Simulation summary

When the gas-phase reaction MoOF4 → MoF4 + O is calculated with PBE0-D3(BJ), the length of the Mo-O bond to the dissociating ligand before dissociation is 1.636 Å, the total Wiberg-Mayer bond order to the leaving ligand is 2.00, the relaxed force constant (1/compliance constant) of the scissile bond is 984 N/m, the Q_Bader(L), L = leaving ligand, reactant geometry is -0.69 e and the electronic dissociation energy to frozen fragments is 702 kJ mol⁻¹.

When the gas-phase reaction MoCl(OiPr)4 → MoCl(OiPr)3 + OiPr is calculated with PBE0-D3(BJ), the length of the Mo-O bond to the dissociating ligand before dissociation is 1.896 Å, the total Wiberg-Mayer bond order to the leaving ligand is 0.88, the relaxed force constant (1/compliance constant) of the scissile bond is 335 N/m, the Q_Bader(L), L = leaving ligand, reactant geometry is -0.49 e and the electronic dissociation energy to frozen fragments is 354 kJ mol⁻¹.

We ran PBE0-D3(BJ) on the gas-phase reaction MoCl5(OMe2) → MoCl5 + Me2O and found that its length of the Mo-O bond to the dissociating ligand before dissociation is 2.273 Å, its total Wiberg-Mayer bond order to the leaving ligand is 0.25, its relaxed force constant (1/compliance constant) of the scissile bond is 56 N/m, its Q_Bader(L), L = leaving ligand, reactant geometry is 0.08 e and its electronic dissociation energy to frozen fragments is 115 kJ mol⁻¹.

When the gas-phase reaction MoCl(OH)4 → MoCl(OH)3 + OH is calculated with PBE0-D3(BJ), the length of the Mo-O bond to the dissociating ligand before dissociation is 1.872 Å, the total Wiberg-Mayer bond order to the leaving ligand is 0.96, the relaxed force constant (1/compliance constant) of the scissile bond is 393 N/m, the Q_Bader(L), L = leaving ligand, reactant geometry is -0.50 e and the electronic dissociation energy to frozen fragments is 422 kJ mol⁻¹.

We ran PBE0-D3(BJ) on the gas-phase reaction Mo(OEt)5 → Mo(OEt)4 + OEt and found that its length of the Mo-O bond to the dissociating ligand before dissociation is 1.926 Å, its total Wiberg-Mayer bond order to the leaving ligand is 0.80, its relaxed force constant (1/compliance constant) of the scissile bond is 304 N/m, its Q_Bader(L), L = leaving ligand, reactant geometry is -0.55 e and its electronic dissociation energy to frozen fragments is 359 kJ mol⁻¹.

When the gas-phase reaction MoCl5(OtBu) → MoCl5 + OtBu is calculated with PBE0-D3(BJ), the length of the Mo-O bond to the dissociating ligand before dissociation is 1.775 Å, the total Wiberg-Mayer bond order to the leaving ligand is 1.23, the relaxed force constant (1/compliance constant) of the scissile bond is 504 N/m, the Q_Bader(L), L = leaving ligand, reactant geometry is -0.21 e and the electronic dissociation energy to frozen fragments is 325 kJ mol⁻¹.

We ran PBE0-D3(BJ) on the gas-phase reaction MoO2(Me-amd)2 → MoO(Me-amd)2 + O (Me-amd: N,N'-dimethylacetamidinato) and found that its length of the Mo-O bond to the dissociating ligand before dissociation is 1.687 Å, its total Wiberg-Mayer bond order to the leaving ligand is 1.78, its relaxed force constant (1/compliance constant) of the scissile bond is 768 N/m, its Q_Bader(L), L = leaving ligand, reactant geometry is -0.86 e and its electronic dissociation energy to frozen fragments is 682 kJ mol⁻¹.